{"compound": "RuPSe", "space_group": "P21/c, #14", "system": "(001) plane strained biaxially by +1.5%", "method": "DFT-HSE06", "calculated band gap [eV]": 1.1}
{"compound": "CoSnO2", "space_group": "P63/mmc, #194", "system": "at the lattice parameters of CrSnO2", "method": "HISS", "calculated band gap [eV]": 0.0}
{"compound": "InGa2Sb2P", "space_group": "Cmc21", "method": "DFT-PBEsol", "calculated band gap [eV]": 0.0}
{"compound": "AlB2P3", "space_group": "P3m1, #156", "method": "DD-RSH-CAM", "calculated band gap [eV]": 1.0}